DFT results

r2SCAN+rVV10 run on In₃Se₄ in P3̄m1 finished: theoretical density = 6.15 g/cc, energy above the convex hull of competing phases = 11 meV per atom, cohesive energy = 3.34 eV/atom, D(E_F) = 0.16 per eV per atom
DFT-r2SCAN run on Zr4Pd3CuPb4 in P-43m finished: theoretical density = 9.95 g/cc, energy above the convex hull of competing phases = 41 meV per atom, cohesive energy = 4.68 eV/atom, D(E_F) = 0.34 per eV per atom
r2SCAN+rVV10 run on MgIn₂(P₂S₆)₂ in P2 finished: theoretical density = 3.01 g/cc, energy above the convex hull of competing phases = 1 meV per atom, cohesive energy = 3.67 eV/atom
DFT-r2SCAN run on InAl₃P₄ in Pmc2₁ finished: theoretical density = 3.06 g/cc, cohesive energy = 3.98 eV/atom
DFT-r2SCAN run on FeSiAsP in Pnma finished: theoretical density = 5.32 g/cc, energy above the convex hull of competing phases = 137 meV per atom, cohesive energy = 4.05 eV/atom
DFT-r2SCAN run on alpha-Sr₂GeN₂ finished: theoretical density = 4.91 g/cc, energy above the convex hull of competing phases = -12 meV per atom, cohesive energy = 4.23 eV/atom
r2SCAN+rVV10 run on Zn2AsBr in Pna21 finished: theoretical density = 4.84 g/cc, energy above the convex hull of competing phases = 20 meV per atom, cohesive energy = 2.46 eV/atom
DFT-r2SCAN run on ScNi4As2 in Cmmm finished: theoretical density = 7.47 g/cc, energy above the convex hull of competing phases = 184 meV per atom, cohesive energy = 4.48 eV/atom, D(E_F) = 0.72 per eV per atom